Computed values

At the HSE06 level, a pair made of lanthanum incorporated on the zirconium sublattice and gallium incorporated on the zirconium sublattice (La_Zr–Ga_Zr) in m-ZrO2 (charge -1, spin 1/2, about C1 symmetry, nucleus: Zr with 7 O at 2.03 to 2.37 Å, 2.14 Å from the atom with the most spin) (remark: this charge is never the stable one; the isotropic part lacks core polarization) shows an axial ⁹¹Zr hyperfine coupling b (A∥ = a + 2b) of -0.68 MHz.
At the DD-PBE0 on HSE06 geometries level, a pair made of zirconium incorporated on the aluminum sublattice and magnesium incorporated on the aluminum sublattice (Zr_Al–Mg_Al) in alpha-Al2O3 (R-3c, no. 167) (charge +1, spin 1/2, about C1 symmetry, nucleus: Zr with 6 O at 1.98 to 2.18 Å, part of the defect, 4.33 Å from the atom with the most spin) (remark: the isotropic part lacks core polarization) shows an axial ⁹¹Zr hyperfine coupling b (A∥ = a + 2b) of -0.25 MHz.
According to DD-PBE0 on HSE06 geometries, Ag on Hf's site in HfZrO4 (Pc) (polar orthorhombic phase, Hf and Zr in alternate (001) planes, charge 0, spin 1/2, about C1 symmetry, nucleus: Zr with 7 O at 2.09 to 2.26 Å, 2.09 Å from the atom with the most spin) (remark: hardly checked against measurements for such a metal; the isotropic part lacks core polarization) has an axial ⁹¹Zr hyperfine coupling b (A∥ = a + 2b) of -0.80 MHz.
According to r2SCAN on HSE06 geometries, zirconium incorporated on the gallium sublattice (Zr_Ga) in zinc-blende GaP (charge -1, spin 1, about Td symmetry, nucleus: Zr with 4 P at 2.51 to 2.52 Å, part of the defect and with the most spin) (remark: hardly checked against measurements for such a metal; the orbital term is left out, and may be large; the isotropic part lacks core polarization; in a test radical the isotropic part was over 25% off the all-electron value) has an axial ⁹¹Zr hyperfine coupling b (A∥ = a + 2b) of 0.00 MHz.
At the PBEsol on HSE06 geometries level, a pair made of an oxygen vacancy defect and aluminum incorporated on the silicon sublattice (v_O–Al_Si) in ZrSiO4 (I41/amd, no. 141) (charge 0, spin 1/2, about Cs symmetry, nucleus: Zr with 7 O at 2.09 to 2.23 Å, 3.07 Å from the atom with the most spin) (remark: the isotropic part lacks core polarization) shows an axial ⁹¹Zr hyperfine coupling b (A∥ = a + 2b) of -6.79 MHz.
According to HSE06, a pair made of fluorine in an interstitial position and zirconium incorporated on the indium sublattice (F_i–Zr_In) in bixbyite In2O3 (charge +1, spin 1/2, on the In site with 6 O at a mean 2.19 Å, about C1 symmetry, nucleus: Zr with 6 O at 2.08 to 2.19 Å and 1 F at 2.09 Å, part of the defect, 2.14 Å from the atom with the most spin) (remark: a lower, rearranged state exists; the isotropic part lacks core polarization) has an axial ⁹¹Zr hyperfine coupling b (A∥ = a + 2b) of -0.41 MHz.
At the r2SCAN on HSE06 geometries level, a pair made of zirconium incorporated on the silicon sublattice and sulfur incorporated on the oxygen sublattice (Zr_Si–S_O) in alpha-quartz SiO2 (P3221, no. 154) (charge +3, spin 1/2, about C1 symmetry, nucleus: Zr with 6 O at 1.88 to 2.63 Å, part of the defect, 3.82 Å from the atom with the most spin) (remark: the isotropic part lacks core polarization; in a test radical the isotropic part was over 25% off the all-electron value) shows an axial ⁹¹Zr hyperfine coupling b (A∥ = a + 2b) of -0.29 MHz.